Simulation summary

Bi₂PoSe₂ in R3m | rVV10 | shear modulus (Hill average) 21.58 GPa | Young's modulus (Hill average) 54.87 GPa | elastic constant C11 77.68 GPa | elastic constant C12 22.99 GPa | elastic constant C13 28.10 GPa
Cu₂NiCo₃ in Pm | MACE-MPA-0 (machine-learned potential) | shear modulus (Hill average) 85.82 GPa | Young's modulus (Hill average) 221.0 GPa | Poisson's ratio (Hill average) 0.287 | longitudinal speed of sound in a polycrystal 5.685 km/s | transverse speed of sound in a polycrystal 3.105 km/s | elastic Debye temperature 459.8 K
ZnSrLiF₆ in P312 | PET-MAD-S 1.6 (machine-learned potential) | shear modulus (Hill average) 25.90 GPa | Young's modulus (Hill average) 67.49 GPa | elastic constant C11 88.57 GPa | elastic constant C12 40.69 GPa | elastic constant C13 40.76 GPa | elastic constant C33 91.96 GPa
CdSn5TeS5 in Cm | SevenNet-l3i5 (machine-learned potential) | shear modulus (Hill average) 10.93 GPa | Young's modulus (Hill average) 29.26 GPa | highest zone-centre vibration of the computed cell 225.4 cm⁻¹ | Poisson's ratio (Hill average) 0.339 | longitudinal speed of sound in a polycrystal 2.925 km/s | transverse speed of sound in a polycrystal 1.445 km/s